Ag3Au3InSn (P-6m2), 1 + 1 superlattice; r2SCAN+D3(BJ) (remark: doubtful: it includes the strain energy of another functional's geometry); formation energy per atom: -0.07 eV atom⁻¹
Zn2Al2Ni3Mn (P4mm, no. 99), (2,2) superlattice; MACE-MPA-0 (machine-learned potential); G_Hill: 53.82 GPa; E_VRH: 142.7 GPa; highest Gamma-point phonon wavenumber of the calculated cell: 306.2 1/cm; Poisson's ratio (Voigt–Reuss–Hill average): 0.326; polycrystalline longitudinal sound velocity: 5.473 km s⁻¹; S-wave velocity of the polycrystalline material: 2.783 km s⁻¹
Au3Ag3Li2 (P-3m1, no. 164), (2,2) superlattice; PET-MAD-S 1.6 (machine-learned potential); incompressibility: 84 GPa
PrSbTe (P4/nmm); PET-OMat-S (machine-learned potential); volume: 30.7 Å3/atom
Zn2Cd2Pd2TiHf (Pmm2, no. 25), (1,1) superlattice; DFT (PBE) (remark: doubtful: it includes the strain energy of another functional's geometry); formation energy per atom: -0.21 eV atom⁻¹
alpha-WO3 (P4/nmm, no. 129); DFT (PBE); a-axis length: 5.343 Å; c-axis length: 4.015 Å; mass per unit volume: 6.718 g/cm³; average nearest-neighbour interatomic distance: 1.830 Å; W–neighbour distance averaged over the 5 closest atoms: 1.878 Å [lab value: a = 5.25, c = 3.915 Å (α (tetragonal), phase stable 720 to 900 C); WO3 (P21/c): density 7.16 g/cm³ (crystalline, approximate)]
Bi4Mg4SrBa (P-3m1, no. 164), (1,1) superlattice; DFT (PBE); average electron effective mass: 0.03 m_0
BiLi2Ag (Fm-3m, no. 225); DFT (LDA) (remark: doubtful: the cell's symmetry or starting geometry may have kept it from a lower structure); average DOS within approximately ±0.4 eV of the Fermi level: 0.273 states/eV per atom